Calculated properties

crystal  system  method  remark  result
C located at the Σ7 (321)[-111] symmetrical tilt grain boundary in body-centred cubic W  0.94 nm² per solute atom  r2SCAN meta-GGA  only its sign was checked against measurements  Rice-Wang change in the work of separation per solute atom (negative if embrittling) (solute at its most stable site on either fracture surface) 0.12 eV; change in the work of separation per area (solute at its most stable site on either fracture surface) 0.02 J/m²
methanol on the bare AlN(10-10) surface  coverage 1.08 per nm², reacted: split into CH3O (on Al) and H (on N), 1 O-H bond opened  rev-vdW-DF2//r2SCAN+rVV10  not checked against measurements; other products may be lower  reactive adsorption energy from the gas (negative if exothermic) -2.91 eV
interstitial N at the coincidence interface of tetragonal WSi2(110) with N-terminated TiN(111)  solute coverage 1 atom per 0.71 nm², 4:9 coincidence cell, 0.2° rotation, TiN strained 1.2% and 0.4%  DFT (PBEsol)  the same calculation in r2SCAN missed its lab check; an idealized interface, with no sites tried inside the TiN; the fracture surfaces are metastable  Rice-Wang change in the work of separation per solute atom (negative if embrittling) (solute on the WSi2 fracture surface) -0.52 eV
EtCOOH adsorbed on bare Mo(110)  not dissociated, surface concentration 0.89E14 cm-2  r2SCAN+rVV10  -  deformation energy of the surface 0.20 eV; deformation energy of the adsorbate 3.74 eV; interaction energy of the deformed adsorbate and surface -5.96 eV; nonlocal dispersion term of the adsorption energy -0.48 eV
otherwise H-covered Si(110)  band of the rock of GeH3 bonded to Ge (2 modes per cell) at the reacting site before the step GeH3* → GeH* + H2(g) (at two bonded surface atoms (Ge-GeH3 and Ge-H)), 1.3 nm² cell  r2SCAN+rVV10  not checked against measurements; this method's intensities are noisy on Si and Ge, and weak ones by twofold or more  infrared intensity (per cell, field normal to the surface) 1.5 km/mol
the reaction Ir(MeCp)(cod)* + O* → Ir(cyclo[C(CH2)CHCHCHCH])(cod)* + OH* on Ir(211)  cod: 1,5-cyclooctadiene  rev-vdW-DF2  this method puts whole depositions too far uphill  reaction energy (each species adsorbed separately) -0.72 eV
decomposition SiFI* → SiI* + F* over MnP-structured RhSi (011), Si termination, axes b < a < c  -  RPBE//rev-vdW-DF2  not checked against measurements  reaction energy (each species adsorbed separately) -0.19 eV
interstitial Cl in a non-crystalline In-Ga-Zn mixed oxide (In:Ga:Zn = 5:1:6 by moles of metal)  charge -1, as a chloride ion, with Cl bonded to Zn at 2.44 Å, Zn at 2.49 Å, In at 2.63 Å, In at 2.68 Å  r2SCAN meta-GGA  a learned potential made the glass  highest harmonic wavenumber of the defect's atoms, with the host held 281 cm-1; Bader charge of that Cl -0.67 e
the gas-phase reaction SiMe3(OMe) + NH3 → SiMe2(NH2)(OMe) + CH4  -  r2SCAN-D4//PBE0-D3(BJ)  not checked against measurements; the barrier from the reactants' complex may be much higher  activation enthalpy at 298 K (one step, from separated reactants) 184.6 kJ/mol
Ar–Fe pair (neutral atoms, isolated)  lowest-lying electronic state obtained  scalar-relativistic r2SCAN  -  highest occupied orbital energy (1.1 Å apart) -4.42 eV; highest occupied orbital energy (1.2 Å apart) -4.31 eV; highest occupied orbital energy (1.3 Å apart) -3.92 eV; highest occupied orbital energy (1.4 Å apart) -3.61 eV; highest occupied orbital energy (1.5 Å apart) -3.37 eV; highest occupied orbital energy (1.6 Å apart) -3.49 eV
gaseous TeCl4  name: tellurium tetrachloride  ωB97M-V//ωB97X-D3(BJ)  -  adiabatic electron affinity 3.30 eV
amorphous Ga-Zn-O with Ga:Zn = 1:1  Ga atom (bonded to 4 O; 2.48 Å from the defect) at interstitial H (charge -1; as a hydroxyl; nearest metals Ga at 2.5 Å, Ga at 2.5 Å, Zn at 2.5 Å, Zn at 2.6 Å and Zn at 2.8 Å)  r2SCAN meta-GGA  not checked against measurements; a learned potential made the glass; metals trap two of the electrons, and in HSE06 such forms are almost never as stable as charge +1; without the cell's charged background, about 0.2 eV higher per unit of positive charge; with the core hole its sign may differ  initial-state Ga 1s binding-energy shift (relative to its element's mean in the defect-free film) -0.44 eV; initial-state Ga 1s binding-energy shift (relative to the same atom without the defect) -0.04 eV